Calculated properties

* NbSSe in R3m, #160: optB88-vdW density of states within about 0.2 eV of the Fermi level 0.997 states/eV per atom
* Mg4TiAg5 in P4/mmm, #123: r2SCAN volume 17.8 Å³ per atom
* PtPdGeSi in P4mm, #99: HSE06 bulk modulus 167 GPa
* ZnGa2SnN4 in Pm, #6: r²SCAN+rVV10 mean electron effective mass 0.11 electron masses